With r2SCAN meta-GGA, we obtain for Mn5Co3Sb4 (space group P-43m) a calculated bandgap energy of 0.00 eV.
With r2SCAN meta-GGA, we obtain for Cu1 Fe1 O5 P1 (space group C2/c, No. 15) a maximum altermagnetic spin splitting of 0.31 eV, an average AM spin splitting of 0.069 eV and an energy of the lowest non-altermagnetic order relative to the lowest altermagnetic order of 17.8 meV per magnetic atom.
Calculations on As1 Cl4 Rb1 (space group P-1, No. 2) with r2SCAN+rVV10 yield a theoretical density of 2.81 g/cm3 and an energy of cohesion of 2.86 eV atom⁻¹.
With r2SCAN meta-GGA, we obtain for Co1 Ge1 V1 (space group Pnma, No. 62) (non-spin-polarized) a bulk modulus of 209 GPa.
Calculations on Al1 Cr1 O3 (space group R3c, No. 161) (double counting: following, kelvin: 600) with PBEsol+DMFT at 600 K, paramagnetic yield a paramagnetic DFT+DMFT gap of 2.9 eV, a largest screened local moment along one axis from paramagnetic DMFT of 2.9 μ_B and a maximum DMFT instantaneous local moment √⟨m_z²⟩ of 3.08 μ_B.
With r2SCAN meta-GGA, we obtain for Cu3 Fe1 Mn1 S4 (space group F-43m, No. 216) a heat of formation of -0.53 eV atom⁻¹.
Calculations on Be6 Co1 Ni1 (space group P4/mmm, No. 123) with r2SCAN meta-GGA yield a modulus of elasticity in shear of 95 GPa and an elastic modulus of 236 GPa.
With r2SCAN meta-GGA, we obtain for Tl4Mg3Mn2S7 (space group P3m1) a maximum on-site magnetic moment of 3.91 μ_B, a magnetic polarization J of 0.00 T and an energy of the lowest non-ferromagnetic order relative to the ferromagnetic state of -367 meV per magnetic atom.